Computed values

Q: What does PET-MAD-S 1.6 (machine-learned potential) give for KBaSb (F-43m, cubic)?
A: The volume is 46.5 Å³ per atom.

Q: What does r2SCANh give for In2Al3As5 (I-4m2, tetragonal) (external pressure of 3 GPa)?
A: The volume is 23.8 Å³ per atom.

Task: estimate the HSE06 hybrid DFT result for TiTa3Si2 (Fmm2, orthorhombic) ((001) in-plane biaxial strain of +1%).
Answer: volume 16.0 Å³ per atom

Q: What does DFT (PBEsol) give for Cd3InGa8 (P-4m2)?
A: The volume is 20.1 Å³ per atom.

Q: What does DFT-LDA give for TaNiCu2 (P4mm, tetragonal)?
A: The volume is 12.3 Å³ per atom.

Q: What does B1WC give for BeCu2GeSe2S2 (C2, monoclinic)?
A: The volume is 18.2 Å³ per atom.

Q: What does HSE06 hybrid DFT give for Sr2CaS3 (P-3m1, trigonal)?
A: The volume is 26.0 Å³ per atom.

Task: estimate the DFT (PBEsol) result for YCuSe2 (R-3m, rhombohedral).
Answer: volume 28.2 Å³ per atom

Q: What does DFT-LDA give for Pb5C4Ge (Cm)?
A: The volume is 19.1 Å³ per atom.

Q: What does rVV10+SOC give for PoAl2S4 (I4/m, tetragonal)?
A: The volume is 24.8 Å³ per atom.

Q: What does MACE-MPA-0 (machine-learned potential) give for TaAl2W6Ti3 (Imm2, orthorhombic)?
A: The volume is 16.0 Å³ per atom.

Q: What does SevenNet-l3i5 (machine-learned potential) give for BeZnHgTe3 (Cc, monoclinic)?
A: The volume is 29.4 Å³ per atom.

Task: estimate the MACE-MPA-0 (machine-learned potential) result for LaPtSi (I4_1md, tetragonal).
Answer: volume 22.6 Å³ per atom

Task: estimate the MACE-MPA-0 (machine-learned potential) result for Zr4O (Pm-3m, cubic).
Answer: volume 19.0 Å³ per atom

Task: estimate the PET-MAD-S 1.6+D3(BJ) (machine-learned potential) result for ZnGa2Se2Te2 (P1, triclinic).
Answer: volume 26.8 Å³ per atom

Task: estimate the HSE06 hybrid DFT result for BeOsGe (I4mm, tetragonal).
Answer: volume 12.0 Å³ per atom

Task: estimate the PET-OMAD-S (machine-learned potential) result for ZrCuSn (P63mc) (+1% biaxial strain in the (0001) plane).
Answer: volume 18.5 Å³ per atom

Q: What does DFT (PBEsol) give for CdIn2GeO6 (R-3)?
A: The volume is 12.1 Å³ per atom.

Q: What does LC-ωPBE give for full-Heusler NbFe2Al (Fm-3m, cubic) ((110) in-plane biaxial strain of -2%)?
A: The volume is 11.8 Å³ per atom.

Task: estimate the SevenNet-l3i5 (machine-learned potential) result for NaLaHf2O6 (R3, rhombohedral).
Answer: volume 13.5 Å³ per atom

Task: estimate the DFT-LDA result for Co2FeAl (Fm-3m) (-2.4% uniaxial strain along [001]).
Answer: volume 10.7 Å³ per atom

Task: estimate the MS-B86bl result for TaNb2Mo3 (P4/mmm).
Answer: volume 16.5 Å³ per atom

Task: estimate the DFT (PBEsol) result for Ga5PAsSb3 (R3m, rhombohedral).
Answer: volume 25.6 Å³ per atom

Q: What does DFT (PBEsol) give for Ca2Cu2NAs (P-6m2, hexagonal)?
A: The volume is 16.5 Å³ per atom.